First-principles data

When the hcp Ti(0001) / hcp Ru(0001) junction (listed from the bottom up, matched at 13:16 surface cells, strained by up to 1.1%, each crystal's close-packed rows turned from the last one's by 14°) is calculated with r²SCAN + Landauer transport (remark: this method missed its lab check; an idealized interface; may not be converged), the ASR (area-specific resistance) is 1.77 fΩ m², the mean electron reflectivity seen from the lower Ti is 46.6 %, the ⟨R⟩ for electrons impinging from the top Ru lead is 79.2 % and the Landauer conductance divided by cross-sectional area is 0.3546 ×10¹⁵ S/m².

When Hg (space group Im-3m) (r2SCAN structure) is calculated with r²SCAN + spin-orbit coupling + Boltzmann transport with a constant mean free path (remark: not checked against measurements; the lattice has imaginary phonons at 295 K in one or more functionals), the orbital MR (B ⊥ I, Bλ = 100 T nm, three-axis average) is 0.89 %, the orbital MR (B ⊥ I, Bλ = 1000 T nm, three-axis average) is 40 %, the orbital contribution to the longitudinal magnetoresistance at Bλ = 100 T nm, averaged over x, y and z is 0.39 % and the orbital contribution to the longitudinal magnetoresistance at Bλ = 1000 T nm, averaged over x, y and z is 15 %.